Formula & Symmetry & Method & Average first-shell bond length around the V site [Å] \\
\hline
monoclinic V2W & C2/m & PBEsol & 2.777 \\